Crystal; System; Functional; E_strained − E_unstrained [meV per atom]; σ (uniaxial, tension positive) [GPa]
alpha-MoSi2; under uniaxial strain of -0.8% in the [110] direction; PET-OMAD-S (machine-learned potential); 1.078; -3.241